Calculated properties

- interface between Ru(0001) and Sr-ended SrMoO₃(001) (cubic perovskite structure): r2SCAN+rVV10 ideal work of separation (W_sep) 1.45 J/m2, work of adhesion (lesser of the work of separation and twice the metal surface energy) 1.45 J/m2, θc 124 °
- tetragonal Ga₂AsP(112) [zincblende (110)] with a B3 BeTe(110) overlayer, lattice match 2: r2SCAN+rVV10 separation work 1.51 J/m2, d_min across the interface 2.15 Å, interfacial dipole -0.15 eV
- monoclinic Ga₂O₃(100) with a pyrite-type PdAs₂(100) overlayer: r2SCAN+rVV10 (remark: this method failed a lab check: work of separation) separation work 0.33 J/m2
- B32 LiGa(100) with a tetragonal TaTe₄(100) overlayer: r2SCAN+rVV10 separation work 1.10 J/m2, minimum atom–atom distance between film and substrate 2.62 Å, CPD 0.97 eV
- half-Heusler LiAlGe(110) with a SiC(110) [F4̄3m] overlayer: r2SCAN+rVV10 separation work 2.35 J/m2, minimum atom–atom distance between film and substrate 2.05 Å, interfacial dipole 0.78 eV
- P-3m1 CaZn2As2(0001) on P63/mmc Sc2O2S(0001): r2SCAN+rVV10 separation work 0.48 J/m2, minimum atom–atom distance between film and substrate 2.29 Å, interfacial dipole 0.77 eV
- Fm-3m Rh(100) on Pnma SrSnO3(010): r2SCAN+rVV10 (remark: this method failed a lab check: work of separation) separation work 2.21 J/m2
- interface between Ir(001) and MgTiO₃(0001) (ilmenite structure): r2SCAN+rVV10 (remark: this method failed a lab check: a work of adhesion's change between two substrates) ideal work of separation (W_sep) 0.97 J/m2, work of adhesion (lesser of the work of separation and twice the metal surface energy) 0.97 J/m2, θc 137 °